Simulation summary

diffusion of Ge along the coincidence interface between Cu(111) and Ti-terminated TiN(111), matched at 4:3 surface cells, rotated by 30°, TiN strained by -2.4% and -2.4% / r2SCAN (remark: this method missed its lab check; an idealized interface) / Em of the Ge–vacancy complex on Cu sites, ∥ [-101] 0.81 eV / Em of the Ge–vacancy complex on Cu sites, ∥ [1-21] 0.81 eV
N-vacancy defect near the interface between Si2N2O and Si(001), 2.4 Å into the amorphous Si2N2O from interface 1, at a site bonded to 3 Si / r2SCAN (remark: one site in one model; one charge is only metastable; the defect moves or rebonds away from this site; the same calculation in HSE06 missed its lab check) / trap energy ET − EV for the +1/0 transition, referenced to the Si valence band 1.32 eV / trap energy ET − EV for the +1/-1 transition, referenced to the Si valence band 0.95 eV
B1-phase AlN with Li occupying 4.17% and P occupying 4.17% of cation sites, stress-free, one quasi-random Al44Li2P2N48 cell / r2SCAN+rVV10 (remark: not checked against measurements) / lattice parameter a 4.031 Å
initially clean monoclinic WO3(001) with 3.7 HCl per nm² adsorbed, 1.08 nm² cell / HSE06//r2SCAN+rVV10 / shift of the vacuum level from the unmodified surface, relative to the potential deep in the slab 0.53 eV
bimolecular oxidative-addition reaction between RhCl(CO)2(g) and HF(g) producing RhHClF(CO)2(g) / r2SCAN-D4//ωB97X-D3(BJ) (remark: the same calculation in ωB97M-V missed its lab check on transition metals' reaction enthalpies) / enthalpy of reaction at 298 K 1.3 kJ/mol
amorphous mixed oxide of indium, gallium and zinc in the atomic proportions 4:2:3, O atom (bonded to 3 In and 1 Zn; 2.62 Å from the defect) at an O vacancy holding one H (charge -1; as H on metal; the missing O was bonded to 2 In and 1 Ga; nearest metals In at 1.8 Å, In at 1.8 Å, Ga at 2.1 Å, In at 3.1 Å and Ga at 3.2 Å) / r2SCAN (remark: such values missed their lab check; a learned potential made the glass; it may ionize in a larger cell; metals trap two of the electrons, and in HSE06 such forms are almost never as stable as charge +1) / ¹⁷O quadrupole coupling C_Q (eQV_zz/h) -1.63 MHz / quadrupolar asymmetry parameter ηQ 0.77
corundum-type Ga2O3, La replacing Ga, neutral, La relaxed off the site, 1e20 defects/cm³, averaged over directions / PBEsol (partly with r2SCAN force constants) + T-matrix and Boltzmann transport (remark: the same calculation in r2SCAN missed its lab check; the change in the bonds probably reaches beyond the atoms calculated) / LTC at 300 K with a 20 nm boundary MFP 5.04 W m⁻¹ K⁻¹ / LTC at 300 K with a 100 nm boundary MFP 7.34 W m⁻¹ K⁻¹ / LTC at 300 K with a 1000 nm boundary MFP 10.5 W m⁻¹ K⁻¹
a-InGaO (In:Ga = 3:1), O atom (bonded to 4 In; 2.95 Å from the defect) at an O vacancy (charge +2; the missing O was bonded to 2 In and 1 Ga; nearest metals Ga at 2.1 Å, In at 2.5 Å, In at 2.7 Å, In at 3.1 Å and In at 3.2 Å) / HSE06 on r2SCAN geometries (remark: such values missed their lab check; a learned potential made the glass; the sign means little, as η is near 1) / ¹⁷O quadrupole coupling C_Q (eQV_zz/h) -5.27 MHz
alpha-cristobalite SiO2 (101) surface carrying 4.9 × 10¹⁴ single silanols/cm², band of the skeletal bend at CH bonded to two C and Ru (mixed with the antisymmetric Ru-C stretch of CH bonded to two C and Ru; the lower in wavenumber of 2 such; 2 modes per cell) at the reacting site before the step O-Ru(C5H5)* + H2O → O-Ru(OH)* + CpH (earlier: RuCp2 binds at O-H and loses Cp as CpH), 1.6 nm² cell / PBEsol (remark: not checked against measurements) / surface-normal component of the infrared intensity per cell 4.0 km/mol
4H-SiC, interstitial O next to Be replacing Si, in its lowest form at each charge / HSE06 (remark: its two charges lie on unlike sites or axes; a charge isn't stable at this strain; not checked against measurements) / defect level E(0/-1) − Ev, (001) biaxial strain of -2% 1.583 eV
aqueous cleavage of the Si-O bond of Si(OH)3-OAs(OH)2 (a cluster model of arsenic-doped oxide) by HF with H3PO4, 3 further explicit waters, etchant at 1 mol/L, its parts already together, associative path / r2SCAN-D4/SMD//B3LYP-D4 (remark: this method missed its lab check) / Gibbs free energy of the product complex relative to the separated reactants at 25 °C -13.8 kJ/mol
Ru2Al3 (space group I4/mmm, no. 139), isolated 1.86 nm thick (101) slab, 31 atomic layers, both faces Al-terminated and cut 0.58 Å above the next Al layer, 300 K, current along [1-1-1] / r2SCAN (remark: not checked against measurements) / ballistic conductance per unit width at E − EF = -0.2 eV 6.45 G₀/nm / ballistic conductance per unit width at E − EF = -0.1 eV 6.78 G₀/nm / ballistic conductance per unit width at E − EF = +0.1 eV 6.16 G₀/nm / ballistic conductance per unit width at E − EF = +0.2 eV 4.86 G₀/nm
amorphous In-Zn oxide (In:Zn = 5:1), O atom (neighbours In at 2.11 Å (which has 5 O), In at 2.12 Å (6 O), In at 2.13 Å (4 O); 2.41 Å from the defect) at an O vacancy (charge +2; the missing O was bonded to 4 In; nearest metals In at 2.4 Å, In at 2.4 Å, In at 2.6 Å, In at 2.7 Å and In at 3.6 Å) / LAK with a full core hole on r2SCAN geometries (remark: such values missed their lab check; a learned potential made the glass) / O K-edge XAS onset shift vs. the same atom in the defect-free structure -0.34 eV / O K-edge absorption centroid shift relative to the same atom without the defect -0.34 eV
amorphous mixed oxide of indium, gallium and zinc in the atomic proportions 2:3:1, O atom (bonded to 1 In, 2 Ga and 1 Zn; 3.55 Å from the defect) at interstitial H (charge +1; as a hydroxyl; nearest metals Ga at 2.3 Å, Zn at 2.5 Å, In at 2.6 Å, Ga at 3.0 Å and In at 3.2 Å) / LAK on r2SCAN geometries (remark: such values missed their lab check; a learned potential made the glass) / ¹⁷O quadrupole coupling C_Q (eQV_zz/h) 3.56 MHz
amorphous In-Zn oxide (In:Zn = 1:1), In atom (neighbours O at 2.11, 2.12, 2.15 and 2.15 Å; H at 1.88 Å; nearest metal In at 3.19 Å; 1.88 Å from the defect) at interstitial H (charge -1; as H on metal; nearest metals In at 1.9 Å, In at 2.0 Å, In at 2.6 Å, In at 3.2 Å and In at 3.5 Å) / HSE06 on r2SCAN geometries (remark: such values missed their lab check, which had only other elements; a learned potential made the glass; usually not the lowest form at this charge) / C_Q (e²qQ/h) of ¹¹⁵In 194 MHz / quadrupolar asymmetry parameter ηQ 0.11
a-InGaO (In:Ga = 2:1), O atom (bonded to 3 In; 3.74 Å from the defect) at interstitial H (charge +1; as a hydroxyl; nearest metals In at 2.3 Å, Ga at 2.4 Å, Ga at 2.7 Å, In at 3.0 Å and In at 3.2 Å) / r2SCAN (remark: such values missed their lab check; a learned potential made the glass) / ¹⁷O quadrupole coupling C_Q (eQV_zz/h) 4.87 MHz / quadrupolar asymmetry parameter ηQ 0.15
H_i defect in amorphous In-W oxide, cation ratio In:W = 14:1 / HSE06 (remark: a learned potential made the glass; not checked against measurements; the RPA puts such levels lower in energy; single trapped electrons weren't searched, and may be lower in hybrids; some of its traps are shallow in r2SCAN, and may ionise in a larger cell) / standard deviation of the ε(+1/-1) transition level across defect sites 0.17 eV / standard deviation over sites of the transition level ε(+1/-1), including any exothermic hop at each charge 0.15 eV
bare Al(111), surface Al atom (bonded to 9 Al, and to W of the adsorbate; 0.1 Å below the adsorbate-free surface's top heavy atom) beside intact adsorbed WCl5, coverage 0.91 per nm² / r2SCAN ΔSCF on r2SCAN+rVV10 geometries (remark: its lab check passed, but had no case like this; may be in another magnetic state) / Al 2p3/2 core-level binding energy relative to EF (calibrated against one experimental peak) 71.95 eV / Al 2p3/2 core-level shift with respect to the substrate line -0.70 eV / Al 2p3/2 initial-state shift vs. the substrate line -0.50 eV / relaxation contribution to the Al 2p3/2 chemical shift with respect to the substrate peak -0.20 eV
rhombohedral BaTiO3, F replacing O / HSE06 (remark: the host's gap is unsure; this method missed its lab check) / donor ionization energy (0/+1) 0.62 eV
atomic H adsorbed on Si-terminated NbSi2(10-12) precovered with 11.7 H per nm², 1.53 nm² cell / r2SCAN+rVV10//rev-vdW-DF2 (remark: the same calculation in rev-vdW-DF2 missed its lab check on clean surfaces) / formation energy with H2(g) as the reference state 0.04 eV / weakening of adsorption relative to the clean surface (positive if weaker) 0.58 eV
a-InGaO (In:Ga = 1:5), In atom (with a share of the trapped electrons; neighbours O at 2.07, 2.18, 2.23 and 2.50 Å; nearest metal Ga at 2.60 Å; 3.67 Å from the defect) at interstitial H (charge -1; as a hydroxyl; nearest metals Ga at 2.6 Å, In at 2.7 Å, Ga at 2.8 Å, Ga at 2.9 Å and Ga at 3.2 Å) / LAK ΔSCF on r2SCAN geometries (remark: not checked against measurements; a learned potential made the glass; metals trap two of the electrons, and in HSE06 such forms are almost never as stable as charge +1; includes a lasting rearrangement of the glass; without the cell's charged background, about 0.2 eV higher per unit of positive charge) / indium 3d core-level binding energy minus its mean value in the film without defects -0.37 eV
hydroxylated monoclinic HfO2(-111) surface (2.3 terminal OH/nm², 2.3 bridging OH/nm²), Ti atom (in C6H15O3Ti; bonded to 3 O, and to 2 O of the surface) of the adsorbed product of the step O-Ti(OiPr)3* + H2O → O-Ti(OH)(OiPr)2* + iPrOH (earlier: Ti(OiPr)4 binds at O-H and loses OiPr as iPrOH), coverage 0.76 per nm² / r2SCAN+rVV10 (remark: the product may have lower forms) / d_min(Ti–O) 1.80 Å / largest bonded Ti–O distance 1.98 Å / distance from Ti to the nearest surface O atom 1.77 Å / longest Ti–O bond length to the surface 2.05 Å / vertical distance above the highest heavy atom of the adsorbate-free surface 0.6 Å
O vacancy with added Cl near the interface of nitrided SiO2 on the polar faces of 4H-SiC, 0.9 Å into the amorphous SiO2 from interface 1, the Si face, (0001), of 4H-SiC against nitrided SiO2 / HSE06 (remark: one site in one model; this method missed its lab check) / thermodynamic transition level ε(+1/0) relative to the 4H-SiC valence band maximum 2.70 eV / thermodynamic transition level ε(0/-1) relative to the 4H-SiC valence band maximum 3.12 eV
amorphous In2O3 (a-In2O3), In atom (bonded to 6 O; 3.81 Å from the defect) at interstitial H (charge +1; as a hydroxyl; nearest metals In at 2.4 Å, In at 2.7 Å, In at 2.7 Å, In at 2.8 Å and In at 2.8 Å) / LAK on r2SCAN geometries (remark: such values missed their lab check, which had only other elements; a learned potential made the glass) / C_Q (e²qQ/h) of ¹¹⁵In 143 MHz
CaO (space group Fm-3m, no. 225), in shear on (111) along [11-2], other stresses relaxed / r2SCAN (remark: past the first instability in r2SCAN) / ε⊥ (normal to the slip plane) at shear strain γ = 42% 11.7 % / ε⊥ (normal to the slip plane) at shear strain γ = 45.5% 13.2 % / ε⊥ (normal to the slip plane) at shear strain γ = 49% 14.6 % / ε⊥ (normal to the slip plane) at shear strain γ = 52.5% 16.0 %
dissociation RuF5* → RuF4* + F* on the mixed Ru/Si-terminated RuSi(110) surface (CsCl structure) precovered with 3.1 N(CH3)2 per nm², 0.97 nm² cell / harmonic transition-state theory on rev-vdW-DF2 (remark: this method missed its lab check on clean surfaces' barriers; the saddle has no imaginary mode on a rigid slab; may be too fast, as any rise to the separated fragments isn't counted) / decadic logarithm of the reactive sticking coefficient at 300 °C in the absence of blocking by the layer 0.0
B on Si's site near the interface of pseudomorphic Si0.75Ge0.25 on Si(001), 2.1 Å into the Si0.75Ge0.25 from interface 1, at a site bonded to 4 Si / TASK (remark: one site in one model; shallow levels aren't counted) / charge state stable throughout the band gap of Si0.75Ge0.25 -1 e
Ti(CH2)(CH3)Cp2 adsorbed on Si/Ti-terminated C54-TiSi2(131) (axes a < b < c) / rev-vdW-DF2 (remark: an adsorbate's ring lies on the surface, and has nearly left its metal) / total net Bader charge summed over the adsorbate atoms -2.23 e / change in work function due to adsorption of one adsorbate per 1.84 nm² -0.49 eV
gaseous CrCl2, name: chromium dichloride / G0W0@ωB97X-D3(BJ)//ωB97X-D3(BJ) (remark: not checked against measurements) / binding energy of the occupied level numbered 7 from the HOMO, degenerate sets counted once 12.6 eV / binding energy of the occupied level numbered 8 from the HOMO, degenerate sets counted once 12.9 eV / binding energy of the occupied level numbered 9 from the HOMO, degenerate sets counted once 13.3 eV / binding energy of the occupied level numbered 10 from the HOMO, degenerate sets counted once 14.0 eV / binding energy of the occupied level numbered 11 from the HOMO, degenerate sets counted once 24.4 eV
monoclinic ZrO2 (space group P21/c), Y on Zr's site next to a vacancy of O, charge 0, spin 1/2, on the O site with 3 Zr at a mean 2.09 Å, about C1 symmetry, nucleus: O with 4 Zr at 2.09 to 2.27 Å, 4.99 Å from the atom with the most spin / HSE06 / ¹⁷O isotropic hyperfine coupling constant -6.47 MHz / ¹⁷O dipolar hyperfine coupling T (A∥ = a_iso + 2T) -1.35 MHz / oxygen-17 quadrupole coupling constant (QCC) -0.72 MHz / electric field gradient asymmetry parameter 0.82 / net unpaired spin inside the atomic Voronoi polyhedron 0.009 electrons / s-orbital spin population in the atom's PAW sphere 0.001 electrons
InAlP2 (space group P-4m2), interstitial W, with the pure elements as reservoirs / HSE06 (remark: a lower state may be missing; a hybrid suits this metal reservoir poorly; not checked against measurements) / E_form (EF at midgap) 4.77 eV / most stable charge state with the Fermi level at midgap 1 e / formation energy in the +3 charge state with the Fermi level at the valence band maximum 2.71 eV / formation energy in the +2 charge state with the Fermi level at the valence band maximum 2.89 eV / formation energy in the +1 charge state with the Fermi level at the valence band maximum 3.64 eV / formation energy in the 0 charge state with the Fermi level at the valence band maximum 4.92 eV
amorphous mixed oxide of indium, gallium and zinc in the atomic proportions 1:3:2, Ga atom (bonded to 4 O; 2.99 Å from the defect) at interstitial H (charge -1; as a hydroxyl; nearest metals Zn at 2.6 Å, Zn at 2.7 Å, Ga at 2.7 Å, In at 2.8 Å and Ga at 2.9 Å) / HSE06 on r2SCAN geometries (remark: such values missed their lab check; a learned potential made the glass; metals trap two of the electrons, and in HSE06 such forms are almost never as stable as charge +1) / nuclear quadrupole coupling constant C_Q of ⁷¹Ga 14.3 MHz